revTPSS predicts that Ta$_{3}$V$_{3}$N$_{10}$ (Amm2) has a calculated bandgap of 0.51 eV.

BLYP gives Mg$_{2}$ScPd$_{2}$ (P$\bar{3}$m1) a calculated bandgap of 0.00 eV.

hybrid DFT (HSE06) gives a (110)-cut slab of Fr$_{2}$Se (thickness ≈ 15 Å, Rb substituted for the outermost Fr) a calculated bandgap of 2.02 eV.

hybrid DFT (HSE06) predicts that the (010) surface of Au3Ge2 (P-1) (10.5 Å film) has a calculated bandgap of 0.00 eV.

HSE06+D3 predicts that a 2D slab of PbZnSeTe (P3m1) (3L) has a calculated bandgap of 0.99 eV.

WC predicts that AgAl$_{3}$In$_{2}$Se$_{8}$ (P$\bar{4}$) has a calculated bandgap of 0.58 eV.

rVV10 predicts that calcium perrhenate (C2/m) has a calculated bandgap of 3.83 eV.

hybrid DFT (HSE06) predicts that Zr$_{2}$Ru$_{3}$NiGe$_{3}$ (Amm2) has a calculated bandgap of 0.00 eV.

HSE12 predicts that the (101) face of FeCo$_{5}$ (P4/mmm) (14.3 Å thick film) has a calculated bandgap of 0.00 eV.

HSEsol+SOC predicts that the (0001) face of indium(I) selenide (P6$_{3}$/mmc) (5.6 Å thick film) has a calculated bandgap of 1.34 eV.

DFT (r2SCAN) gives CdPbAsSb (I2$_{1}$2$_{1}$2$_{1}$) a calculated bandgap of 0.00 eV.

PBEsol+SOC predicts that the (100) face of CaMnIrGe$_{2}$ (I$\bar{4}$m2) (4.0 Å thick film) has a calculated bandgap of 0.00 eV.